Lu2SnSe (R-3m) by PET-OMat-S (machine-learned potential) -> lowest optical phonon frequency at Γ (imaginary shown as negative) 80.09 cm^-1
Fe<sub>2</sub>Pd<sub>7</sub> (P-62m, #189) by PET-OMat-S (machine-learned potential) -> lowest optical phonon frequency at Γ (imaginary shown as negative) 60.73 cm^-1
C<sub>4</sub>H<sub>15</sub>B<sub>11</sub>Br<sub>6</sub>Pb (P-1, #2) by rVV10 -> lowest optical phonon frequency at Γ (imaginary shown as negative) 19.19 cm^-1
ferruccite (BF<sub>4</sub>Na) (Cmcm, #63), -1.2% uniaxial deformation along [001] by PBEsol -> lowest optical phonon frequency at Γ (imaginary shown as negative) 35.33 cm^-1, relative permittivity ε<sub>r</sub> (electronic contribution, averaged over directions) 1.790, direction-averaged n(0) 1.338 [experiment: unstrained BF4Na (Cmcm): refractive index = 1.307 (at 589 nm, greatest principal value)]